First-principles data

When Cu2SiSe3(010) (Imm2) (t_film = 11.5 Å) is calculated with HISS, the EA is 4.34 eV.

When Cd2HgZn2S5(010) (Cm) (t_film = 7.9 Å) is calculated with PBEsol, the EA is 4.30 eV.

When a 2D sheet of SnI2O6F2 (P2_1) (number of layers: 2) is calculated with HSE06+D3 (remark: doubtful), the EA is 3.23 eV.

We ran r2SCAN+D3(BJ) on a 2D sheet of Hf2SnSe6 (P-31m) (number of layers: 4) and found that its EA is 5.75 eV.